DFT results

With optB88-vdW//rev-vdW-DF2, we obtain for the reaction Rh(EtCp)(cod)* → Rh(cyclo[CCH2CH2CHCHCH2CH2CH])(EtCp)* + H* on Rh(211) precovered with 7.9 NH per nm² (1.78 nm² cell, cod: 1,5-cyclooctadiene) (remark: the same calculation in rev-vdW-DF2 missed its lab check on clean surfaces' barriers; any barrier to entering the layer is left out) a TS energy vs. gas-phase reactant of -0.47 eV.
With RPBE//rev-vdW-DF2, we obtain for Si3H8(ads) → SiH3SiHSiH3(ads) + H(ads) on TiSi2(111) (C54 phase, Si termination, I precoverage 5.9 nm⁻²) (1.36 nm² cell) (remark: the layer has a lower arrangement that the search missed) a TS energy vs. gas-phase reactant of 2.24 eV.
With RPBE//rev-vdW-DF2, we obtain for the reaction SiH3CH3* → SiH2CH3* + H* on Si-terminated NbSi2(10-12) precovered with 5.2 I per nm² (1.53 nm² cell) (remark: the surface itself rearranges; the layer rearranges into a higher form than its reference, and a lower one may exist; any barrier to entering the layer is left out) a TS energy vs. gas-phase reactant of 0.50 eV.
Calculations on the reaction Ru(CH2CHCH2)2(cod)* → Ru(cyclo[CCH2CH2CHCHCH2CH2CH])(CH2CHCH2)2* + H* on Ru(0001) precovered with 7.5 O per nm² (1.59 nm² cell, cod: 1,5-cyclooctadiene) with r2SCAN+rVV10//rev-vdW-DF2 (remark: the same calculation in rev-vdW-DF2 missed its lab check on clean surfaces' barriers; the barrier may be too high, as the path starts above the reactants' lowest state; any barrier to entering the layer is left out) yield a TS energy vs. gas-phase reactant of -0.44 eV.
Calculations on Ir(CH2CHCH2)3* → Ir(CH2CHCH2)2(CH2CCH2)* + H* on Ir(111) precovered with 5.0 O/nm² (1.61 nm² cell) with r2SCAN+rVV10//rev-vdW-DF2 (remark: the same calculation in rev-vdW-DF2 missed its lab check on clean surfaces' barriers; any barrier to entering the layer is left out) yield a TS energy vs. gas-phase reactant of -1.35 eV.
With r2SCAN+rVV10//rev-vdW-DF2, we obtain for CH3OH* dissociation to CH3O* + H* on (CH3)3CN/Mo(321) with 3.0 (CH3)3CN species/nm² (1.67 nm² cell) (remark: the same calculation in rev-vdW-DF2 missed its lab check on clean surfaces' barriers; the layer has a lower arrangement that the search missed; the search may have missed a lower arrangement of the layer; any barrier to entering the layer is left out) a TS energy vs. gas-phase reactant of -0.68 eV.
Calculations on bond scission in Ti(CH3)Cl3* to give TiCl3* and CH3* on Al-terminated Al3Ti(110) with a pre-existing C adlayer of 10.7 atoms per nm² (1.4 nm² cell) with optB88-vdW//rev-vdW-DF2 (remark: the same calculation in rev-vdW-DF2 missed its lab check on clean surfaces' barriers; the layer has a lower arrangement that the search missed; the surface itself rearranges; counts from the reactant's rearranged layer; the top may be too high, as its layer is in a higher form than the reactant's; may include a further rebuilding of the surface; any barrier to entering the layer is left out) yield a TS energy vs. gas-phase reactant of -3.42 eV.
Calculations on Ni(CO)4* → Ni(CO)3* + CO* on the (110) face of NiAl, Al/Ni-terminated, with 10.7 H nm⁻² preadsorbed (0.94 nm² cell) with optB88-vdW//rev-vdW-DF2 (remark: the same calculation in rev-vdW-DF2 missed its lab check on clean surfaces' barriers; the saddle has no imaginary mode on a rigid slab; the layer rearranges into a higher form than its reference, and a lower one may exist; any barrier to entering the layer is left out) yield a TS energy vs. gas-phase reactant of -0.40 eV.
With rev-vdW-DF2, we obtain for the dissociation of adsorbed SiHCl3 into adsorbed SiCl3 and H on Mo-covered, Si-terminated tetragonal MoSi2(112) (19.4 Mo nm⁻²) (1.24 nm² cell) (remark: this method missed its lab check on clean surfaces' barriers; the path may rise further; only an estimate, as no saddle converged; further bonds break past the saddle) a TS energy vs. gas-phase reactant of -0.89 eV.
Calculations on the reaction Si2H6* → SiH3SiH2* + H* on Si-terminated MnP-type RhSi(011) (axes b < a < c) precovered with 4.4 PF3 per nm² (1.58 nm² cell) with r2SCAN+rVV10//rev-vdW-DF2 (remark: the same calculation in rev-vdW-DF2 missed its lab check on clean surfaces' barriers; any barrier to entering the layer is left out; the top lies below the separated reactants or products) yield a TS energy vs. gas-phase reactant of -0.39 eV.
Calculations on the SiH2Cl2* → SiH2Cl* + Cl* elementary reaction on Si-terminated CoSi2 ((111) facet) with 4.0 cyclopentadienyl groups per nm² preadsorbed (1.49 nm² cell) with RPBE//rev-vdW-DF2 (remark: the layer has a lower arrangement that the search missed; the barrier may be too low, as DFT didn't follow the whole path) yield a TS energy vs. gas-phase reactant of 2.49 eV.
With r2SCAN+rVV10//rev-vdW-DF2, we obtain for the reaction SiH2I2* → SiHI2* + H* on Ni/Si-terminated NiSi(111) precovered with 6.9 Cl per nm² (1.16 nm² cell) (remark: the same calculation in rev-vdW-DF2 missed its lab check on clean surfaces' barriers) a TS energy vs. gas-phase reactant of 0.34 eV.
With r2SCAN+rVV10//rev-vdW-DF2, we obtain for the dissociation of adsorbed CoH(PF3)4 into adsorbed CoH(PF3)3 and PF3 on the Co/Si-terminated CoSi(100) surface bearing 2.6 N(CH3)2 per nm² (1.56 nm² cell) (remark: the same calculation in rev-vdW-DF2 missed its lab check on clean surfaces' barriers; the energy of spin polarization is rev-vdW-DF2's; only an estimate, as no saddle converged; the slab's lower magnetic state isn't used) a TS energy vs. gas-phase reactant of 0.30 eV.
With RPBE//rev-vdW-DF2, we obtain for Al(CH3)2Cl* ⟶ Al(CH3)Cl* + CH3* on Al/Sc-terminated Al3Sc(111) with a prior CH3 areal density of 8.6 per nm² (1.16 nm² cell) a TS energy vs. gas-phase reactant of 3.11 eV.